Simulation summary

Compound; Space group; Case; Method; Remark; Result
isolated slab with 5 metal-atom layers built from bulk P42/nmc ZrO₂ in the (101) orientation; -; indexed with a = 3.6 Å, b = 3.6 Å, c = 5.2 Å, coverage of 4 HF per 45 Å² on each surface; r2SCAN+rVV10; "the same calculation in HSE06 missed its lab check; sensitive to the arrangement of H; the k-mesh can miss a band edge"; E_vac − E_VBM(bulk) averaged over both surfaces 7.41 eV
AlN (wurtzite), In content 33.3% of cation sites; -; no applied stress, one SQS realization with cell contents Al₃₂In₁₆N₄₈, uniformly poled (one domain); r2SCAN+rVV10; -; "clamped-ion term e33^(0) -0.59 C m⁻²; internal-strain contribution to the piezoelectric constant e33 1.90 C m⁻²; clamped-ion elastic constant C33 422 GPa"
hydroxylated (101) face of α-cristobalite SiO₂ with 4.9 OH nm⁻² present as single silanols; -; band of the rock of CH3 bonded to O (4 modes per cell) at the reacting site after the step O-H* + SiPh(OMe)3 → O-SiPh(OMe)2* + MeOH, cell area 1.6 nm²; GGA-PBEsol; "not checked against measurements; the product may have lower forms; rough, from few k-points"; total in-plane IR intensity per cell (both components added) 75 km/mol
isolated slab with 6 metal-atom layers built from bulk P42/nmc HfO₂ in the (110) orientation; -; indexed with a = 3.6 Å, b = 3.6 Å, c = 5.2 Å, coverage of 1 HCl per 26 Å² on each surface; r2SCAN+rVV10; not checked against measurements; relative energy of the parent bulk polymorph, referenced to bulk monoclinic P21/c 127.8 meV per cation
a-InGaZnO₄; -; "O atom (bonded to 1 In, 1 Ga and 2 Zn; 2.34 Å from the defect) at interstitial H (charge -1; as H on metal; nearest metals Zn at 1.6 Å, Zn at 1.8 Å, Ga at 2.6 Å, Zn at 2.7 Å and In at 3.2 Å)"; r²SCAN; "not checked against measurements; a learned potential made the glass; usually not the lowest form at this charge; without the cell's charged background, about 0.2 eV higher per unit of positive charge; with the core hole its sign may differ"; "O 1s binding energy shift in the initial-state approximation, relative to the O mean in the pristine film -0.04 eV; initial-state O 1s core-level shift (CLS) from the same atom's binding energy in the pristine structure -0.20 eV"
sixth intermediate in the aqueous cleavage of the Si-N bond of Si(NH2)2(OH)-N(SiH3)2 (a cluster model of silicon nitride) by water (helped by H3PO4); -; "3 further explicit waters, etchant at 1 mol/L, associative path; at this point: adduct"; ωB97M-V/SMD//B3LYP-D4; -; "Wiberg bond index of the Si–N bond to the leaving group 0.62; charge of the central Si in Knizia's intrinsic atomic orbital scheme 1.75 e; charge of the departing N atom in the intrinsic atomic orbital basis -1.33 e"
amorphous In-Ga-Zn oxide (In:Ga:Zn = 1:1:2); -; "Ga atom (bonded to 4 O; 4.00 Å from the defect) at an O vacancy holding two H (charge 0; as two H on metals; the missing O was bonded to 3 In and 1 Zn; nearest metals In at 2.1 Å, Zn at 2.3 Å, In at 2.5 Å, In at 2.6 Å and Zn at 3.4 Å)"; r²SCAN; "not checked against measurements; a learned potential made the glass; includes a lasting rearrangement of the glass; with the core hole its sign may differ"; "Ga 1s binding energy shift in the initial-state approximation, relative to the Ga mean in the pristine film 0.06 eV; initial-state Ga 1s core-level shift (CLS) from the same atom's binding energy in the pristine structure 0.17 eV"
dissociation of adsorbed WF into adsorbed W and F on W(110); -; -; r2SCAN+rVV10//rev-vdW-DF2; this method puts whole depositions too far uphill; reaction energy at infinite separation of the adsorbed species 0.65 eV
the product complex of the gas-phase ligand exchange MoO2F2 + Al(CH3)2Cl → MoO2ClF + Al(CH3)2F; -; singlet; PW6B95-D3(BJ)//ωB97X-D3(BJ); not checked against measurements; enthalpy relative to the separated reactants at 298 K -119.4 kJ/mol
the gas-phase reaction Si(OEt)4 → Si(OH)(OEt)3 + C2H4; -; -; ωB97M-V//PBE0-D3(BJ); not checked against measurements; "ΔH‡ (298 K), one step 261.1 kJ/mol; ΔG^‡ for one step at 298 K, 1 bar 256 kJ/mol; ΔG^‡ for one step at 500 K, 1 bar 252 kJ/mol; ΔG^‡ for one step at 700 K, 1 bar 248 kJ/mol"
O vacancy with 2 added H atoms near the amorphous SiO₂/amorphous InGaZnO₄ interface; -; a-InGaZnO₄ side of interface 1, d = 2.2 Å; TASK; "one site in one model; the glass itself may hold the carrier; the passivant doesn't stay bonded at the defect; includes a wider rearrangement of the stack; an unsure charge correction; the same calculation in HSE06 missed its lab check"; +4/+2 CTL referenced to the VBM of amorphous InGaZnO₄ 2.21 eV
tantalum disilicide (TaSi₂); #180; nickel incorporated on the silicon sublattice (Ni_Si), element-rich limits at μi = μi(pure element) or where a vacancy formation energy reaches zero, other compounds neglected; optB86b-vdW on r2SCAN geometries; not checked against measurements; "solution energy of Ni under Ta-rich conditions, relative to bulk Ni -0.31 eV; solution energy of Ni under Si-rich conditions, relative to bulk Ni 0.37 eV"
electron-impact ion-pair formation from gas-phase Rh(C₂H₄)(CO) producing Rh(C₂H₄)⁻ and CO⁺; -; -; ωB97M-V//ωB97X-D3(BJ); "not checked against measurements; spin-contaminated"; thermochemical threshold at 0 K 15.45 eV
gas-phase dissociative electron attachment e⁻ + Ta(NtBu)(OH)3 → Ta(NtBu)(OH)2 + OH⁻; -; -; ωB97M-V//ωB97X-D3(BJ); not checked against measurements; thermochemical threshold at 0 K 3.70 eV
aqueous [Ti(H₃SiO₄)₂(H₂O)₄]²⁺ ion; -; "octahedral, singlet, ligand bound by 2 O, protonated at O ×6; ligand, in any protonation state: silicate"; ωB97M-V/SMD//B3LYP-D4 with 12 explicit outer waters; -; total charge on the outer waters from IAO population analysis 0.88 e
AlN (amorphous); -; reaction Al-N + H2 → Al-H + H-N of one molecule with one Al-N bond, at one 1.79 Å bond picked for a low product, with the attacked Al bonded to 4 N, and the leaving N to 3 Al at angles of 107° and 136° to the bond, with the molecule beside it, before it reacts; r2SCAN+rVV10; a learned potential made the glass; "Al–N distance (attacked atom to leaving atom) 1.79 Å; interatomic distance from the attacked Al center to the attacking H of the reacting molecule 2.58 Å; distance between the attacking H of the molecule and the transferred H 0.75 Å; separation between the departing nitrogen and the hydrogen being transferred 3.80 Å"
splitting of a free ReCl₅ molecule into neutral ReCl₄ and Cl fragments; -; -; r2SCAN-D4//ωB97X-D3(BJ); not checked against measurements; 0 K bond dissociation energy 2.89 eV
Na adatom on a free-standing 1H-MoS₂ monolayer containing a single top-layer S vacancy; -; at its adsorption site for approach from above, sheet supercell of 80 atoms; HSE06+rVV10 on r2SCAN+rVV10 geometries; -; "highest occupied level relative to vacuum on the atom side -5.30 eV; E_LUMO vs. vacuum level on the side with the atom -4.14 eV"
reaction Ru(C6H6)* + O* → Ru* + cyclo[CH(O)CHCHCHCHCH]* on Ru(0001); -; -; rev-vdW-DF2; "the saddle is only one stage's, and another may be higher; the barrier may be too low, as DFT didn't follow the whole path; DFT didn't follow the whole path"; "d(Ru–C) at the transition state for the bond being cleaved 2.71 Å; transition-state C–O distance for the bond being formed 1.43 Å; rigid-slab imaginary frequency at the first-order saddle point, given as a positive number 66 cm⁻¹; net Bader charge of the adsorbate at the transition state -1.05 e; ZPE correction to the forward barrier -0.10 eV"
palladium silicide (Pd₂Si); #189; palladium vacancy (V_Pd); r²SCAN; "not checked against measurements; the crystal distorts easily, so it may depend on the cell"; "ΔVm for basal-plane hops 6.3 Å³; magnitude of the imaginary frequency at the saddle point for basal-plane migration 1.7 THz"
bare Mo(110); -; "reaction [C6H17N2Si]* + MoCp2H2 → H* + [C6H17N2Si]MoH(C5H5)2* (MoCp2H2 = bis(cyclopentadienyl)dihydridomolybdenum) at a full inhibitor layer of bis(dimethylamino)dimethylsilane (bound by SiMe2(NMe2)2 → SiC6H17N2* + ½ H2; 2.0 per nm²), 1.54 nm² cell"; r2SCAN+rVV10; "not checked against measurements; a structure isn't fully relaxed; from a constrained structure, not a true saddle; other bonds change too"; "transition-state energy relative to the separated reactants 2.43 eV; ΔE‡ (from the adsorbed state) 3.15 eV"
splitting of a free TaCl₅(PH₃) molecule into neutral TaCl₄(PH₃) and Cl fragments; -; -; r2SCAN-D4//ωB97X-D3(BJ); not checked against measurements; 0 K bond dissociation energy 3.79 eV
gas-phase reaction Cr(CO)5(OH2) → Cr(CO)4(OH2) + CO; -; -; ωB97M(2)//PBE0-D3(BJ); "this method missed its lab check; a structure keeps a stray imaginary mode"; reaction enthalpy for bond cleavage at 298 K 139.9 kJ/mol
zinc blende Al0.67Sc0.33N with Lu on 16.7% of the cation sites; -; stress-free, one quasi-random Al24Sc16Lu8N48 cell; r2SCAN+rVV10; not checked against measurements; ΔE relative to wurtzite 153.7 meV per formula unit